DFT results

N-decorated (10-11)[1-210] symmetric tilt grain boundary in hcp Ru, interstitial, 1.52 solute atoms per nm² by LAK + Landauer transport (remark: the same calculation in r2SCAN missed its lab check on pure metals' clean boundaries; may not be converged) -> solute contribution to the specific grain boundary resistance 0.135 fΩ m², specific resistance 0.422 fΩ m², mean electron reflectance 40.7 %, conductance per area from the Landauer formula 0.9654 ×10¹⁵ S/m²
excess oxygen atom in a-TaC, mean over cells by r2SCAN meta-GGA (remark: not checked against measurements; the glass itself settled at a site, which makes this unsure; a most stable site has a host atom moved to another place, and a lower one may have been missed; a learned potential made the glass) -> zero-point correction to the solution energy at the most stable site (from triplet O2 gas) 0.04 eV, zero-point correction to the activation energy of diffusion -0.01 eV
an isolated pair of neutral As and Re atoms, lowest electronic state found, classical scattering by the repulsive part of the potential, by centre-of-mass energy by scalar-relativistic Hartree-Fock (remark: not checked against measurements) -> diffusion cross-section Q⁽¹⁾ at E = 100 eV 4.84 Å², diffusion cross-section Q⁽¹⁾ at E = 300 eV 3.05 Å², diffusion cross-section Q⁽¹⁾ at E = 1000 eV 1.71 Å², diffusion cross-section Q⁽¹⁾ at E = 3000 eV 0.960 Å²
SiMe3(OH) adsorbed on bare NiSi(010), in the setting Pnma, whose b is the shortest axis, coverage 0.89 per nm², intact by rev-vdW-DF2 (remark: not checked against measurements; the thin slab distorts; the surface is metastable, as it has a lower form) -> electronic adsorption energy ΔE_ads, exothermic negative -1.14 eV
a-InGaZnO (In:Ga:Zn = 1:3:2), O atom (bonded to 1 In and 2 Ga; 3.65 Å from the defect) at interstitial H (charge +1; as a hydroxyl; nearest metals Ga at 2.5 Å, Zn at 2.7 Å, In at 2.8 Å, Ga at 3.4 Å and Ga at 3.4 Å) by r2SCAN meta-GGA (remark: such values missed their lab check; a learned potential made the glass) -> oxygen-17 quadrupolar coupling C_Q 6.06 MHz, EFG tensor asymmetry 0.26
gas-phase dissociative electron attachment e⁻ + Se(vinyl) → Se⁻ + C2H3 by B2GP-PLYP-D3(BJ)//ωB97X-D3(BJ) (remark: not checked against measurements) -> Eth (thermochemical, 0 K) 1.23 eV
hexafluorobutadiene adsorbed on hydroxylated monoclinic HfO2(-111), with 2.3 terminal OH and 2.3 bridging OH per nm², coverage 0.76 per nm², intact by rev-vdW-DF2//r2SCAN+rVV10 (remark: not checked against measurements; a bond of the surface opens) -> electronic adsorption energy ΔE_ads, exothermic negative -0.75 eV
InGaZnO4 (indium gallium zinc oxide) (No. 10), O–Al complex (O(i)–Al(Zn)), Ga and Zn ordered in rows, charge 0, spin 1/2, about C1 symmetry, nucleus: O with 1 Al at 1.79 Å, 1 Ga at 1.82 Å and 1 O at 2.05 Å, part of the defect and with the most spin by HSE06 hybrid DFT (remark: this charge is never the stable one) -> isotropic hyperfine interaction with the oxygen-17 nucleus -62.6 MHz, anisotropic part b of the ¹⁷O hyperfine interaction (A∥ = a_iso + 2b) -87.1 MHz, ¹⁷O CQ -8.41 MHz, asymmetry parameter of the electric-field-gradient (EFG) tensor 0.88, spin-up minus spin-down electron count in the atom's Voronoi cell 0.524 electrons, s contribution to the site's PAW-sphere spin magnetisation 0.011 electrons
zincblende SiC, Cr at an interstitial site (Cr(i)) by HSE06 hybrid DFT (remark: a lower state may be missing; this method missed its lab check on levels) -> zero-phonon transition energy for electron capture by the q = +2 defect 1.51 eV, E_rel (e⁻ capture at q = +2) 0.38 eV, mean phonon energy ħω for electron capture at q = +2 93 meV, lower bound on the electron–phonon coupling strength (Huang–Rhys S) for electron capture at defect charge +2 4.1, classical barrier height Eb for radiationless electron capture at defect charge +2 0.84 eV, photoluminescence peak energy for radiative recombination of a conduction-band electron with the defect in charge state +2 1.13 eV
6 atomic planes of cubic (rock-salt) TiN(001) sandwiched between two fcc Rh(111) electrodes, listed from the bottom up, matched at 16:11:16 surface cells, strained by up to 1.6%, each crystal's close-packed rows turned from the last one's by 4° then 4°, the two leads twinned by RPBE (remark: the same calculation in r2SCAN missed its lab check; an idealized interface) -> adhesion work at the interface of the bottom Rh with TiN 1.49 J/m², adhesion energy between the TiN and the upper Rh 1.51 J/m²
Cu (111), bare, reaction HfCp(NMe2)3 → C11H22HfN3* + H* (by C-H scission; HfCp(NMe2)3 = (cyclopentadienyl)tris(dimethylamido)hafnium), 0.88 nm² cell by RPBE//r2SCAN+rVV10 (remark: not checked against measurements) -> E(adsorbed products) − E(separated reactants) 1.41 eV
an isolated pair of neutral Kr and Ta atoms, lowest electronic state found, relative to the separate atoms by scalar-relativistic r2SCAN (remark: not checked against measurements; lacks spin-orbit coupling, which matters here) -> interaction energy ΔE_int at 3 Å 0.109 eV, interaction energy ΔE_int at 3.25 Å 0.049 eV, interaction energy ΔE_int at 3.5 Å 0.019 eV